First-principles data

Compound  Symmetry  System  Method  Remark  Result
MnS  Cmc21  neutral interstitial Mn, supercell size: 32 atoms  HSE  -  calculated HOMO-LUMO gap 0.766 eV; total spin moment per cell 3 μB; maximum site-projected spin moment 4.218 μB
TiVP4O14  P1  neutral interstitial O, supercell size: 40 atoms  PBE0  -  calculated HOMO-LUMO gap 3.659 eV; total spin moment per cell 2 μB; maximum site-projected spin moment 0.806 μB
InGa2As3  Cm  -  DFT-LDA  -  calculated HOMO-LUMO gap 0.086 eV
GeAsSe  -  In replacing Ge (site 2 of 2) in a sheet, 1/8 substitution  HSE03  doubtful  calculated HOMO-LUMO gap 0.264 eV; total spin moment per cell 1 μB
ordered Sc0.75In0.25N  P4/mmm  O replacing N (next to 6 Sc), 1/16 substitution  GGA-PBE  -  calculated HOMO-LUMO gap 0.000 eV
CuInSSe  Pmm2  -  GGA-PBEsol  -  calculated HOMO-LUMO gap 0.029 eV
InGa3B2P6  P3m1  neutral P vacancy (site 5 of 6), 36-atom cell  r²SCANh  doubtful: the step to a band edge, which was taken from another method's bands, may not hold here  calculated HOMO-LUMO gap 0.000 eV
GeSSe  Cc  Sb replacing Se, with 12.5% antimony  HSE06@PBE  -  calculated HOMO-LUMO gap 0.671 eV; total spin moment per cell 1 μB; maximum site-projected spin moment 0.247 μB
ordered In0.5Al0.5As0.5Sb0.5  R3m  -  GGA-PBE  -  calculated HOMO-LUMO gap 0.000 eV
Ba3Mn2O8  R-3m  -  GGA-PBEsol  -  calculated HOMO-LUMO gap 0.976 eV
ordered In0.125Ga0.875As  P1  -  GGA-PBEsol  -  calculated HOMO-LUMO gap 0.198 eV; calculated largest gap near E_F 0.208 eV
Al2GaNP2  P3m1  Cd replacing Ga, 1/4 substitution  GGA-PBE  -  calculated HOMO-LUMO gap 0.000 eV
KLaTi2O6  P4/mmm  Cl substituting for O (site 3 of 3), 8.33% Cl  PBE0  -  calculated HOMO-LUMO gap 0.000 eV
Ag4Bi4Se7S  R3m  -  PBEsol+D3  -  calculated HOMO-LUMO gap 0.132 eV
In2AlAs2Sb  Imm2  -  GGA-PBE  -  calculated HOMO-LUMO gap 0.000 eV
ordered Si0.75Ge0.25  Imm2  C replacing Ge, 1/8 substitution  GFN1-xTB (tight binding)  -  calculated HOMO-LUMO gap 0.000 eV
GeSi7  P3m1  Bi substituting for Ge, 1 in 4  DFT-LDA  -  calculated HOMO-LUMO gap 0.000 eV
In2GaN3  P63mc  -  GGA-PBE  -  calculated HOMO-LUMO gap 0.089 eV
HfSeTe  -  I replacing Te in a sheet, with 25% iodine  PW91  -  calculated HOMO-LUMO gap 0.000 eV
SbAlSe3  P3m1  Ti replacing Sb, with 25% titanium  HSEsol  -  calculated HOMO-LUMO gap 1.240 eV
ZrSn4S8Se2  P3m1  Bi replacing Sn (site 4 of 4), with 25% bismuth  r²SCAN  -  calculated HOMO-LUMO gap 0.000 eV
Si5Ge4Sn  Imm2  -  GFN1-xTB (tight binding)  -  calculated HOMO-LUMO gap 0.125 eV
GaSb  -  neutral Sb-site vacancy, supercell size: 32 atoms  r²SCAN  -  calculated HOMO-LUMO gap 0.000 eV
Sn2Si3Ge5  Cm  -  BLYP  -  calculated HOMO-LUMO gap 0.000 eV
NaSnSb  P63mc  neutral Cu at an interstitial site, supercell size: 24 atoms  PBE+D3(BJ)  -  calculated HOMO-LUMO gap 0.000 eV
In2Ga4As5Sb  P3m1  neutral In-site vacancy (next to 4 As), supercell size: 36 atoms  r²SCANh  doubtful: the step to a band edge, which was taken from another method's bands, may not hold here  calculated HOMO-LUMO gap 0.000 eV
Ge11AsSi4  Cm  middle one of the dopant pairs  DFT-LDA  -  calculated HOMO-LUMO gap 0.000 eV
HgGeSb2Te5  P3m1  -  rev-vdW-DF2  -  calculated HOMO-LUMO gap 0.000 eV
Ge2Sc2Te5  P-3m1  neutral interstitial Te, supercell size: 36 atoms  r²SCAN0  -  calculated HOMO-LUMO gap 0.971 eV
Ge2BiSbTe5  R3m  As substituting for Te (site 4 of 5), 5% As  GGA-PBE  -  calculated HOMO-LUMO gap 0.000 eV
ordered Ga0.5In0.5As0.5Sb0.5  P3m1  neutral As-site vacancy, supercell size: 36 atoms  DFT-LDA  -  calculated HOMO-LUMO gap 0.000 eV
HfSnS4  P-3m1  neutral antisite Sn on the Hf sublattice, supercell size: 24 atoms  PBE+D3(BJ)  -  calculated HOMO-LUMO gap 0.000 eV